| crystal | space group | functional | formation energy [eV/atom] |
|---|---|---|---|
| trigonal F6 In1 Na1 Sn1 | P312 | r2SCAN | -2.6 |
| tetragonal Al3 Ni4 | I4/mmm | PET-OMat-S (machine-learned potential) | -0.4 |